1. orthorhombic IrCoNiCu (space group No. 25): DFT-PBE lattice constant a 2.622 Å, lattice constant b 3.603 Å, lattice constant c 5.148 Å, density 12.75 g/cm³, mean distance to the nearest neighbour 2.546 Å, shortest distance between two atoms 2.544 Å
2. AlBiO3 (space group R-3), (11-20) surface, 5.0 Å film: HSE03 calculated band gap 3.8 eV
3. monoclinic IrPd2NiGe2 (space group No. 11), (010)-oriented surface, film thickness 7.5 Å: DFT-PBE density of states within about 0.2 eV of the Fermi level 0.512 states/eV per atom
4. orthorhombic Ga2AlNAs2 (space group No. 44), Ge-for-As substitution (next to 4 Ga), substitution level 1/10: DFT-PBE lattice constant a 3.662 Å, lattice constant b 3.866 Å, lattice constant c 15.89 Å, mean distance from the doped site to its 4 nearest neighbours 2.413 Å, change in volume per atom 0.209 %
5. orthorhombic Ta2O5 (space group No. 65), (010)-oriented surface, film thickness 6.6 Å: DFT-PBEsol electron affinity 3.9 eV [measured: Ta2O5 (phase not stated): electron affinity = 3.3 eV]
6. InGaAsSb (space group R3m), (11-20) surface, 8.8 Å film: DFT-HSE06 electron affinity 3.7 eV
7. Ti3SSe5, two-dimensional (2D) nanosheet: DFT-PBEsol (remark: doubtful: it includes the strain energy of another functional's geometry) formation energy -1.0 eV per atom
8. NiCdSn2, (10-10) thin film, thickness ≈ 7 Å, indices referred to the ordered cell: DFT (LDA) work function 4.4 eV